Simulation summary

compound; symmetry; system; method; strain energy per atom [meV atom⁻¹]; longitudinal stress in uniaxial tension (+) or compression (−) [GPa]
monoclinic SnGe5Se12; C2; +2% uniaxial strain along [100]; PBEsol; 0.850; 0.532
In6AlSb7; R3m; +1.5% uniaxial strain along [1-100], other dimensions held; r2SCAN; 1.887; 1.173